First-principles data

[HSE06] m-HfO2, H(i), charge 0, spin 1/2, about C1 symmetry, nucleus: Hf with 7 O at 2.04 to 2.25 Å, 4.29 Å from the atom with the most spin (remark: this charge is never the stable one; the isotropic part lacks core polarization): ¹⁷⁷Hf A-tensor eigenvalue of smallest magnitude = 14.2 MHz, ¹⁷⁷Hf principal hyperfine coupling constant (middle by magnitude) = 14.3 MHz, principal component of A(¹⁷⁷Hf) with the largest absolute value = 17.6 MHz